{"compound": "Ge–O bond breaking by HCl(aq) in the oxide of SiGe modeled as a Ge(OH)3-OSi(OH)3 cluster", "system": "3 additional explicit water molecules, 1 M preassociated etchant, associative pathway", "method": "LC-ωPBE-D3(BJ)/SMD//B3LYP-D4", "remark": "this method missed its lab check; the change with temperature is unreliable", "base-10 logarithm of the per-bond Eyring rate in s⁻¹ at 80 °C and a pre-associated etchant concentration of 1 mol L⁻¹": 6.9}
{"compound": "aqueous-phase scission of the tin–oxygen bond in Sn(OH)3-OSn(OH)3 (a molecular model for SnO2) by NH3", "system": "pathway with the entering group first bound to the metal, at 1 M etchant with 3 more explicit waters", "method": "PBE0-D3(BJ)/SMD//B3LYP-D4", "remark": "this method missed its lab check; the change with temperature is unreliable; the metal has fewer neighbors than in many solids, so may react far more easily than its film; the metal may hold too few waters; ωB97M-V's barriers on metals are below measured ones; forms with a further bridge, which can be much lower, were left out", "log₁₀(k_TST/s⁻¹) per bond (80 °C, [etchant] = 1 M)": 4.9}
{"compound": "aqueous cleavage of the Si-N bond of Si(NH2)2-NH in the ring Si(NH2)2NH(SiH2NH)2 (a cluster model of silicon nitride) by F⁻", "system": "3 additional explicit water molecules, 1 M etchant, associative mechanism", "method": "ωB97M-V/C-PCM//B3LYP-D4", "remark": "this method missed its lab check; the change with temperature is unreliable; ωB97M-V's Si-N barriers are far below those from measured etch rates", "log₁₀(k_TST/s⁻¹) per bond (80 °C, [etchant] = 1 M)": -1.4}
{"compound": "aqueous cleavage of the Sn-O bond of Sn(OH)3-OZn(OH)(H2O)2 (a cluster model of an oxide of In, Ga, Zn or Sn, such as IGZO or ITO) by HF with H3O⁺", "system": "pathway with the new ligand coordinating to the metal first, 3 additional explicit waters, preformed etchant complex at 1 mol/L", "method": "LC-ωPBE-D3(BJ)/SMD//B3LYP-D4", "remark": "this method missed its lab check; the change with temperature is unreliable; the metal has fewer neighbors than in many solids, so may react far more easily than its film; the metal may hold too few waters; ωB97M-V's barriers on metals are below measured ones; forms with a further bridge, which can be much lower, were left out", "base-10 logarithm of the per-bond Eyring rate in s⁻¹ at 80 °C and a pre-associated etchant concentration of 1 mol L⁻¹": 7.3}
{"compound": "Si(CH3)(OH)2–OSiH3 + NH3 (aqueous Si–O cleavage, low-k organosilicate cluster model)", "system": "3 additional explicit water molecules, 1 M etchant, associative mechanism", "method": "ωB97M-V/C-PCM//B3LYP-D4", "remark": "this method missed its lab check; the change with temperature is unreliable", "log₁₀(k_TST/s⁻¹) per bond (80 °C, [etchant] = 1 M)": -6.2}
{"compound": "aqueous cleavage of the As-O bond of As(OH)2-OAs(OH)2 (a cluster model of the native oxide of a III-V compound of As) by water", "system": "microsolvated by 3 additional waters, in pure water, associative channel", "method": "PBE0-D3(BJ)/SMD//B3LYP-D4", "remark": "this method missed its lab check; the change with temperature is unreliable", "decadic logarithm of the Eyring–Polanyi rate per bond in s⁻¹ at 80 °C in neat water": 0.1, "decadic logarithm of the Eyring–Polanyi rate per bond in s⁻¹ at 160 °C in neat water": 1.1}
{"compound": "aqueous SiF3-OPO(OH)2 + HF reaction (Si–O cleavage, cluster model of phosphosilicate glass)", "system": "3 additional explicit water molecules, 1 M etchant, associative mechanism", "method": "PBE0-D3(BJ)/SMD//B3LYP-D4", "remark": "this method missed its lab check; the change with temperature is unreliable", "log₁₀(k_TST/s⁻¹) per bond (80 °C, [etchant] = 1 M)": 7.1}
{"compound": "the aqueous cleavage of the B-O bond of B(OH)2-OSi(OH)3 (a cluster model of borosilicate glass) by HO2⁻ (keeping its O-O bond)", "system": "3 further explicit waters, etchant at 1 mol/L, associative path", "method": "PBE0-D3(BJ)/SMD//B3LYP-D4", "remark": "this method missed its lab check; the change with temperature is unreliable", "log₁₀(k_TST/s⁻¹) per bond (80 °C, [etchant] = 1 M)": 5.6}
{"compound": "Si–Ge bond cleavage in SiH2(OH)-Ge(SiH3)3 (a cluster model of SiGe) by F⁻ in aqueous solution", "system": "3 additional explicit water molecules, 1 M etchant, associative mechanism", "method": "ωB97M-V/C-PCM//B3LYP-D4", "remark": "this method missed its lab check; the change with temperature is unreliable; ωB97M-V's barriers for Ge and SiGe are far above those from measured etch rates", "log₁₀(k_TST/s⁻¹) per bond (80 °C, [etchant] = 1 M)": 4.6}
{"compound": "Ge-Ge scission by HF2⁻(aq) (Ge model cluster: Ge(GeH3)3-GeH3)", "system": "extra explicit H2O: 3, etchant: 1 mol/L, pathway: direct, no adduct", "method": "r2SCAN-D4/SMD//B3LYP-D4", "remark": "this method missed its lab check; the change with temperature is unreliable; ωB97M-V's barriers for Ge and SiGe are far above those from measured etch rates", "log₁₀(k_TST/s⁻¹) per bond (80 °C, [etchant] = 1 M)": -13.4}
{"compound": "aqueous-phase oxidation of the germanium–silicon bond in GeH2(SiH3)-SiH3 (a model cluster for SiGe) using H2O2 as the oxidant along with HCl", "system": "concerted oxidation pathway, 3 extra explicit waters, 1 mol L⁻¹ pre-associated etchant", "method": "r2SCAN-D4/SMD//B3LYP-D4", "remark": "this method missed its lab check; the change with temperature is unreliable; ωB97M-V's barriers for Ge and SiGe are far above those from measured etch rates", "base-10 logarithm of the per-bond Eyring rate in s⁻¹ at 80 °C and a pre-associated etchant concentration of 1 mol L⁻¹": -1.7}
{"compound": "Ga-O bond-breaking step in the aqueous H3PO4 etching of In, Ga, Zn or Sn oxide (e.g. IGZO or ITO, modeled by the Ga(OH)2(H2O)-OZn(OH)(H2O)2 cluster)", "system": "pathway with the entering group first bound to the metal, at 1 M etchant with 3 more explicit waters", "method": "PBE0-D3(BJ)/SMD//B3LYP-D4", "remark": "this method missed its lab check; the change with temperature is unreliable; the metal has fewer neighbors than in many solids, so may react far more easily than its film; the metal may hold too few waters; ωB97M-V's barriers on metals are below measured ones; forms with a further bridge, which can be much lower, were left out", "log₁₀(k_TST/s⁻¹) per bond (80 °C, [etchant] = 1 M)": 5.6, "log₁₀(k_TST/s⁻¹) per bond (160 °C, [etchant] = 1 M)": 6.9}